First-principles data

RPBE on r2SCAN+rVV10 geometries gives one Cu atom on free-standing monolayer 1H-MoS2 with two neighbouring S vacancies in the upper face (remark: not checked against measurements) a ΔE‡ for downward passage through the sheet, relative to the landing site on the upper face of 3.98 eV and a penetration barrier from below, relative to the landing site of 3.04 eV.
rev-vdW-DF2//r2SCAN+rVV10 predicts that the reaction [C7H17NO2Si]H* + Hf(NMe2)4 → [C7H17NO2Si]Hf(NMe2)3* + HNMe2 (Hf(NMe2)4 = tetrakis(dimethylamido)hafnium) at a full inhibitor layer of (3-aminopropyl)triethoxysilane (bound by APTES + H* → SiC7H18NO2* + C2H6O; 1.4 per nm²) on amorphous SiO2 with 4.1 OH per nm² (1.45 nm² cell) (remark: not checked against measurements; one patch of a glass that a learned potential made; the slab has a lower form) has an E(adsorbed products) − E(separated reactants) of -0.91 eV and a reaction energy from the separated reactants to the separated products of -0.21 eV.
r2SCAN gives Al-doped Ge (Fd-3m, 3.4×10²⁰ cm⁻³, 0.781 at.% substitutional Al) (periodically doped with neutral impurities, r2SCAN cell parameters from before doping, excluding SOC, CB edge read at the L point) (remark: not checked against measurements) a height of the zone-center valley above the bottom of the conduction band in the pure host of -0.062 eV, a shift of the Γ-point conduction band valley relative to EC after doping of 0.010 eV, an energy of the conduction-band valley 0.81 of the way from the zone centre to X in the undoped crystal, measured from the conduction-band edge of 0.346 eV and a dopant-induced change in the offset from the band edge of the conduction valley at 0.81 of the Γ–X line of -0.008 eV.
optB88-vdW//rev-vdW-DF2 predicts that the thermal decomposition of gaseous Co(CO)4 to solid cobalt and 4 CO(g) (remark: this method missed its lab check, putting depositions too far uphill) has a ΔEel for the reaction of 2.31 eV, a ΔG at 200 °C with each gas at 1 bar of 0.22 eV, a ΔG at 300 °C with each gas at 1 bar of -0.17 eV and a ΔG at 400 °C with each gas at 1 bar of -0.56 eV.
RPBE//r2SCAN+rVV10 gives the etch step (*C)3Si(OH) + HF(g) + H2O(g) → (*C)2SiF(OH) + *CH + H2O(g) (HF breaking the Si-C back bond, with H2O as the proton's relay) on 4H-SiC(0001) with all surface Si atoms passivated by one OH each (cell area 0.98 nm²) (remark: not checked against measurements; on the hexagonally stacked one of this polytype's two terraces) an energy of co-adsorption of both molecules prior to reaction (exothermic negative) of -0.30 eV, a reaction energy from separated reactants to separated products of 2.44 eV, a ΔE_rxn (separated reactants → separated products, best site found) of 2.23 eV and a ΔE (separated reactants → adsorbed products) of 2.39 eV.
r2SCAN gives Fe on Al's site in NiAl [Pm-3m] (remark: not checked against measurements) a defect formation energy relative to the lowest-energy Fe site at the Ni-rich limit where a native defect becomes spontaneous of 0.00 eV, a defect formation energy relative to the lowest-energy Fe site at the Al-rich limit where a native defect becomes spontaneous of 1.30 eV and a ΔEf relative to the most stable Fe site (midpoint chemical potentials) of 0.27 eV.
ωB97X-D3(BJ) gives gaseous CrCp2⁺ (quartet, cation of: bis(cyclopentadienyl)chromium) a q_Hirshfeld(Cr) of 0.55 e, a q_Hirshfeld per Cp ligand of 0.23 e, an integrated spin density on the Cr atom (Hirshfeld partitioning) of 2.93 and a Hirshfeld spin population on each cyclopentadienyl ligand of 0.04.
dielectric-dependent range-separated hybrid r2SCAN gives Cr adatom on free-standing monolayer h-BN (remark: the electrons may not be bound; the conduction band edge is a weakly bound state; such values missed their lab check) a charge-state transition level (−/0) under the CBM of 0.64 eV.
r2SCAN predicts that hcp Ru (10-11) facet carrying one H adatom per cell (as-cut d12 = 0.34 Å, 105 Å² surface cell) has a d_Ru-H (mean, added atom–substrate bonds) of 1.89 Å.
PBE0-D3(BJ)//ωB97X-D3(BJ) predicts that the gas-phase ion-pair formation e⁻ + TaCl(OEt) → Ta(OEt)⁺ + Cl⁻ + e⁻ (remark: not checked against measurements; a ground state's spin is unsure) has a thermochemical threshold Eth(0 K) of 8.14 eV.
LAK on r2SCAN geometries gives an O vacancy holding one H (charge 0; as H on metal; the missing O was bonded to 1 In, 1 Ga and 2 Zn; nearest metals Ga at 1.8 Å, Zn at 2.1 Å, In at 2.4 Å, Zn at 2.5 Å and Ga at 3.5 Å) in a-InGaZnO4 model prepared by cooling at 3 K/ps (remark: not checked against measurements; a learned potential made the glass; it may ionize in a larger cell; this form is never the stable one in HSE06) an overall ESR hyperfine broadening from In, Ga and H nuclei (standard deviation σ) of 68.0 mT, a second-moment width √M2 of the full In, Ga and H ESR hyperfine envelope omitting the nucleus with the largest share of M2 of 20.7 mT and a PR_spin (fraction of cell, ≈170 atoms) of 0.043.
PBE0-D3(BJ)//ωB97X-D3(BJ) gives the gas-phase dissociative electron attachment e⁻ + AsH(SiH3) → AsH + SiH3⁻ (remark: not checked against measurements) a thermochemical threshold Eth(0 K) of 1.28 eV.